Calculated properties

MACE-MPA-0 (machine-learned potential) predicts that rhombohedral Al3B2P2As3 (space group R3m, No. 160) (biaxially strained by -2% in the (11-20) plane) has an E_strained − E_unstrained of 7.340 meV per atom and an average in-plane stress (tensile positive) of -3.163 GPa.